When the (101) surface of melilite-type Pr₂Be₂GeO₇ (top layer Pr, then 2 O, from the bulk band edges) is calculated with r2SCAN (remark: 4f levels left out), the ionization energy is 6.1 eV. When the (101) surface of tetragonal AgCuGa₂Se₄ (I4̄) (top layer Se, then Ga, from the bulk band edges) is calculated with HSE06, the ionization energy is 5.9 eV. We ran HSE06 on the (001) surface of orthorhombic CaAgPO₄ (Cmcm) (top layer a half layer of Ca, then O, from the bulk band edges) and found that its ionization energy is 5.3 eV. We ran r2SCAN+rVV10 on the (101) surface of tetragonal BaCdSbF (P4/nmm) (top layer Ba, then CdF, from the bulk band edges) and found that its ionization energy is 2.7 eV. When the (010) surface of orthorhombic Cr₂SiO₄ (Fddd) (top layer CrO₂, then Si, from the bulk band edges) is calculated with HSE06, the ionization energy is 6.7 eV. We ran r2SCAN on the (201̄) surface of alpha-Zr₂O(PO₄)₂ (top layer O, then O and P, from the bulk band edges) and found that its ionization energy is 8.2 eV. When the (201̄) surface of monoclinic BaBiBS₄ (C2/m) (top layer Ba, then S, from the bulk band edges) is calculated with r2SCAN, the ionization energy is 5.2 eV. When the (001) surface of orthorhombic AlSiP₃ (Pnma) (top layer 2 P, then P, from the bulk band edges) is calculated with HSE06, the ionization energy is 5.4 eV. We ran r2SCAN+rVV10 on the (110) surface of C8H10Cl2MnN4O2 (C2/c) (ending in Cl over half a plane of H and H, from the bulk band edges) and found that its ionization energy is 5.5 eV. We ran HSE06 on the (110) surface of monoclinic Cu₂HgSiTe₃Se (Cm) (top layer a half layer of Hg, then Te, Cu and Te, from the bulk band edges) and found that its ionization energy is 5.0 eV. We ran HSE06 on the (101̄) surface of monoclinic C₈H₄O₄Sn (C2) (top layer O, then HO, from the bulk band edges) and found that its ionization energy is 6.9 eV. We ran HSE06 on the (121) surface of orthorhombic ZnInCrS₄ (Imma) (top layer a half layer of S, then a half layer of Cr, a half layer of S and S, from the bulk band edges) and found that its ionization energy is 6.9 eV. We ran HSE06 on the (001) surface of monoclinic Ag₂Mg₂SeO₆ (C2/m) (top layer a half layer of Ag, then 3 O, from the bulk band edges) and found that its ionization energy is 3.9 eV. We ran HSE06 on the (103) surface of CaMn2P2 (I4/mmm) (ending in Mn over P, from the bulk band edges) and found that its ionization energy is 4.0 eV. When the (110) surface of Sr₂Sb₂O₇ weberite (top layer a half layer of O, then O and 2 O, from the bulk band edges) is calculated with HSE06, the ionization energy is 7.5 eV. We ran HSE06 on the (001) surface of triclinic Cs₄MnAs₂S₈ (P1̄) (top layer Cs, then 2 S, from the bulk band edges) and found that its ionization energy is 4.1 eV. When the (001) surface of monoclinic SrAg₂NiF₆ (P2₁/c) (top layer F, then 2 Ag, from the bulk band edges) is calculated with HSE06, the ionization energy is 7.5 eV. When the (010) surface of orthorhombic InS (Pnnm) (top layer S, then In, from the bulk band edges) is calculated with HSE06, the ionization energy is 7.1 eV. We ran HSE06 on the (100) surface of orthorhombic Tb₃InS₆ (Pnnm) (top layer S, then a half layer of Tb, TbS and 2 S, from the bulk band edges) (remark: 4f levels left out) and found that its ionization energy is 6.2 eV. We ran HSE06 on the (100) surface of YSnF7 (P21) (ending in F over F and F, from the bulk band edges) and found that its ionization energy is 12.0 eV. When the (100) surface of monoclinic CsTi₂Cl₇ (P2₁/m) (top layer Cs, then Cl, from the bulk band edges) is calculated with HSE06, the ionization energy is 6.0 eV. When the (20-1) surface of Mg3Nb2O8 (C2/m) (ending in Mg2O2 over O, from the bulk band edges) is calculated with r2SCAN, the ionization energy is 6.3 eV. We ran r2SCAN+U on the (010) surface of orthorhombic VO (Pmmn) (top layer VO, then VO, from the bulk band edges) and found that its ionization energy is 2.2 eV. We ran r2SCAN on the (0001) surface of trigonal BiRu₂O₆ (P3̄1m) (top layer Bi, then 3 O, from the bulk band edges) and found that its ionization energy is 2.8 eV. When the (10-12) surface of Cd2TeSe (P3m1) (ending in half a plane of Cd over Te, from the bulk band edges) is calculated with HSE06, the ionization energy is 5.8 eV. We ran HSE06 on the (032) surface of CuSnF6 (P-1) (ending in 3 F over CuSn, from the bulk band edges) and found that its ionization energy is 10.3 eV. We ran HSE06 on the (010) surface of monoclinic MnFeV₄O₁₂ (C2) (top layer 2 O, then MnV₂, from the bulk band edges) and found that its ionization energy is 7.1 eV. We ran r2SCAN on the (101) surface of BiCuW2O8 (P-1) (ending in O over O and O, from the bulk band edges) and found that its ionization energy is 5.5 eV. We ran HSE06 on the (001) surface of inverse spinel NiAl₂O₄ (P4₁22) (top layer a half layer of Al, then NiAlO₄, from the bulk band edges) and found that its ionization energy is 7.0 eV. When the (001) surface of monoclinic KNH₂ (P2₁/m) (top layer 2 H, then N, from the bulk band edges) is calculated with r2SCAN+rVV10, the ionization energy is 4.0 eV. When the (010) surface of monoclinic BaCaCrF₇ (P2/c) (top layer a half layer of F, then 2 F, from the bulk band edges) is calculated with HSE06, the ionization energy is 8.6 eV. When the (100) surface of triclinic Ca₂V₂O₇ (P1̄) (top layer O, then O and O, from the bulk band edges) is calculated with r2SCAN, the ionization energy is 7.4 eV.